Calculated properties

* atomistic model 3 of SiO₂ on the (001) surface of silicon, Si atom (bonded to 4 Si at 2.39 to 2.56 Å; 1.9 Å from the defect's centre; 3.5 Å into the Si from the interface) at a Si vacancy with added H (charge +1; 3.1 Å into the Si from the interface) in a stack: r2SCAN ΔSCF on HSE06 geometries (remark: atoms' shifts narrowly missed their lab check; one small model of the interface; atoms move off their sites; the frozen core made Si's shifts 12% too large in test molecules) core-level Si 2p binding-energy shift (relative to the same atom without the defect) 0.52 eV
* SiO₂ on polar 4H-SiC surfaces, Si atom (bonded to 3 O at 1.64 to 1.67 Å and 1 Si at 2.63 Å; 1.3 Å from the defect's centre; 3.6 Å into the amorphous SiO2 from the interface at the C face (000-1) of 4H-SiC) at an O vacancy (charge 0; 2.5 Å into the amorphous SiO2 from the interface at the C face (000-1) of 4H-SiC) in a stack: HSE06 ΔSCF (remark: atoms' shifts narrowly missed their lab check; one small model of the interface; the frozen core made Si's shifts 12% too large in test molecules) core-level Si 2p binding-energy shift (relative to the same atom without the defect) -0.85 eV